Computed values

r2SCAN shifted to the HSE06 gap run on K3InF7 [Cm] finished: n∞ = 1.44, ion-clamped dielectric constant = 2.08, real refractive index (589 nm) = 1.46, static electronic birefringence = 0.126, birefringence at 589 nm = 0.156, Abbe coefficient = 22
DFT-r2SCAN run on intermetallic K₄AuBi [C2/c] finished: average K Bader charge = 0.72 e, average Au Bader charge = -0.89 e, average Bi Bader charge = -1.99 e
r2SCAN+U+rVV10 run on cesium thallium copper chloride CsTlCuCl₆ [C2] finished: occupied Cu 3d band centre relative to the VBM = -3.24 eV, Cl 3p PDOS per atom integrated over occupied states = 5.5, occupied Cl 3p band centre relative to the VBM = -1.55 eV
DFT-r2SCAN run on Na2HgF4 [I41/amd] finished: cell volume per atom = 13.4 A^3/atom
DFT-r2SCAN run on intermetallic LaNiIrSn₂ [P4/nmm] finished: Ir 5d PDOS per atom integrated over occupied states = 8.1, normalized first moment of the occupied Ir 5d projected density of states about EF = -2.69 eV, Sn 5s PDOS per atom integrated over occupied states = 1.3, normalized first moment of the occupied Sn 5s projected density of states about EF = -7.93 eV, Sn 5p PDOS per atom integrated over occupied states = 2.8, normalized first moment of the occupied Sn 5p projected density of states about EF = -3.23 eV
r2SCAN+U run on BiFe(BO3)2 [R-3] finished: boron electric field gradient (Vzz) = 3.16 ×10²¹ V/m², quadrupole asymmetry parameter for boron = 0.00, unsigned quadrupole coupling constant (QCC) of B = 3.10 MHz, maximum boron nuclear quadrupole resonance (NQR) frequency = 1.55 MHz, oxygen electric field gradient (Vzz) = -6.66 ×10²¹ V/m², quadrupole asymmetry parameter for oxygen = 0.42
DFT-r2SCAN run on intermetallic La₂MgCo [C2/m] finished: plasma energy = 2.42 eV, rms band velocity at the Fermi level = 2.88 ×10⁵ m/s, interconnect figure of merit ρλ = 26.7 ×10⁻¹⁶ Ω m², smallest principal plasma frequency = 2.13 eV, largest principal plasma frequency = 2.66 eV, resistivity × MFP along the best axis = 22.5 ×10⁻¹⁶ Ω m²
r2SCAN+rVV10 run on La6SnP2Te3 [C2/m] finished: single-crystal elastic constant C44 = 64.4 GPa, single-crystal elastic constant C55 = 29.8 GPa, single-crystal elastic constant C66 = 24.3 GPa, single-crystal elastic constant C15 = 19.6 GPa, single-crystal elastic constant C25 = -10.4 GPa, single-crystal elastic constant C35 = -8.4 GPa
DFT-HSE06 run on K2CuTaS4 [Fddd] finished: theoretical smallest direct band-gap energy Eg,dir = 3.51 eV, theoretical band-gap energy (incl. SOC) = 3.38 eV, theoretical min. direct gap (incl. SOC) = 3.49 eV
DFT-r2SCAN run on NiCu3Au4 [Pmmm] finished: average Ni Bader charge = 0.30 e, average Cu Bader charge = 0.38 e, average Au Bader charge = -0.36 e
r2SCAN+rVV10 run on AuKPTe₃ [C2/m] finished: ΔHf = -0.32 eV/atom
r2SCAN shifted to the HSE06 gap run on RaSbO2Cl [Cmcm] finished: n∞ = 1.93, ion-clamped dielectric constant = 3.73, real refractive index (589 nm) = 1.98, static electronic birefringence = 0.113, birefringence at 589 nm = 0.122, Abbe coefficient = 30
DFT-r2SCAN run on intermetallic CaAuGa [Imm2] finished: ε1 at 633 nm = -2.7, imaginary part of the dielectric function at 633 nm = 19
DFT-r2SCAN run on intermetallic HfZrPd [P4/nmm] finished: Hf 5d PDOS per atom integrated over occupied states = 3.0, normalized first moment of the occupied Hf 5d projected density of states about EF = -1.88 eV, Zr 4d PDOS per atom integrated over occupied states = 3.0, normalized first moment of the occupied Zr 4d projected density of states about EF = -1.70 eV, Pd 4d PDOS per atom integrated over occupied states = 9.2, normalized first moment of the occupied Pd 4d projected density of states about EF = -3.87 eV
DFT-r2SCAN run on intermetallic Sc₄RuZn₃ [P4/mmm] finished: imaginary dielectric function ε2 (interband only) at 0.5 eV = 18, imaginary dielectric function ε2 (interband only) at 0.75 eV = 7.1, imaginary dielectric function ε2 (interband only) at 1 eV = 9.0, imaginary dielectric function ε2 (interband only) at 1.25 eV = 16, imaginary dielectric function ε2 (interband only) at 1.5 eV = 18, imaginary dielectric function ε2 (interband only) at 2 eV = 15
DFT-r2SCAN run on LiAc2TaS6 [R-3] finished: mh (∥ ab) = 0.87 m0, effective mass of holes in the c direction = 0.27 m0
DFT-r2SCAN run on barium iridium arsenide BaIr₂As₂ [I4/mmm] finished: single-crystal elastic constant C11 = 200 GPa, single-crystal elastic constant C12 = 83.7 GPa, single-crystal elastic constant C13 = 57.3 GPa, single-crystal elastic constant C33 = 112 GPa, single-crystal elastic constant C44 = 30.0 GPa, single-crystal elastic constant C66 = 91.5 GPa
DFT-HSE06 run on NaSiBO₄ [P6₃] finished: theoretical energy gap = 7.47 eV
DFT-r2SCAN run on calcium cobalt zinc germanide CaCo₂ZnGe₂ [P3̄m1] finished: ε1 at 633 nm = -2.2, imaginary part of the dielectric function at 633 nm = 15
r2SCAN+rVV10 run on Ba3P2S8 [P21/c] finished: bulk modulus B0 = 36 GPa
DFT-r2SCAN run on intermetallic Sc₆FeRh₅ [Immm] (remark: metallic, and in good metals electrons carry most of the heat) finished: Pugh's ductility index (B/G) = 2.13, longitudinal wave speed cL = 5.66 km/s, shear sound velocity = 3.04 km/s, mean sound velocity vm = 3.39 km/s, Debye temperature TD = 399 K, minimum lattice thermal conductivity = 1.0 W/(m K)
DFT-r2SCAN run on intermetallic Hf₃Zn [Pm3̄m] finished: cell volume per atom = 19.7 A^3/atom
DFT-r2SCAN run on Ti8CuSb2 [C2/m] finished: Fermi-level density of states g(EF) in the presence of SOC = 0.77 per eV per atom
r2SCAN+rVV10 run on strontium magnesium antimonide SrMg₂Sb₂ [P3̄m1] finished: shear elastic modulus = 29.7 GPa, Young's modulus = 72.3 GPa, lateral contraction ratio ν = 0.22, calculated density = 4.20 g/cm3, B = 42.5 GPa, elastic anisotropy (universal index) = 0.18; vs experimental value: density = 4.2 g/cm³ (Al2CaSi2 type, X-ray density)
DFT-r2SCAN run on hafnium cobalt silicide HfCoSi [Pnma] finished: volume dependence of the magnetic moment, ∂ln m/∂ln V = 3.17, B = 180 GPa
DFT-r2SCAN run on intermetallic Gd₂Au₂Sn [P4/mbm] finished: single-crystal elastic constant C11 = 123 GPa, single-crystal elastic constant C12 = 72.5 GPa, single-crystal elastic constant C13 = 68.8 GPa, single-crystal elastic constant C33 = 119 GPa, single-crystal elastic constant C44 = 42.4 GPa, single-crystal elastic constant C66 = 39.0 GPa
DFT-r2SCAN run on intermetallic CaSc₂Ni₉ [R3̄m] finished: Sc 3d PDOS per atom integrated over occupied states = 1.9, normalized first moment of the occupied Sc 3d projected density of states about EF = -2.41 eV, Ni 3d PDOS per atom integrated over occupied states = 8.9, normalized first moment of the occupied Ni 3d projected density of states about EF = -2.03 eV
DFT-r2SCAN run on intermetallic Zr₂NbAu [P4/mmm] finished: shear elastic modulus = 38.0 GPa, Young's modulus = 104 GPa, lateral contraction ratio ν = 0.37, calculated density = 9.82 g/cm3, B = 132 GPa, elastic anisotropy (universal index) = 1.3
DFT-r2SCAN run on Nb3C2 [Fddd] finished: average QTAIM atomic volume of Nb = 14.3 Å^3, average QTAIM atomic volume of C = 11.4 Å^3
DFT-r2SCAN run on Ta2VPtN [P4/mmm] finished: plasma energy = 3.83 eV, rms band velocity at the Fermi level = 3.90 ×10⁵ m/s, interconnect figure of merit ρλ = 14.7 ×10⁻¹⁶ Ω m², smallest principal plasma frequency = 3.41 eV, largest principal plasma frequency = 4.03 eV, resistivity × MFP along the best axis = 13.1 ×10⁻¹⁶ Ω m²
r2SCAN+rVV10 shifted to the HSE06 gap run on C₁₇H₁₆N₂O₅ [Cc] finished: refractive index at 19° from [001] at a wavelength of 589 nm = 1.65, refractive index n along [010] at λ = 589 nm = 1.82, refractive index at 589 nm for light polarized at 24° to a = 1.92
DFT-r2SCAN run on Pd5TeSe8 [Cm] finished: Fermi-level density of states g(EF) in the presence of SOC = 0.48 per eV per atom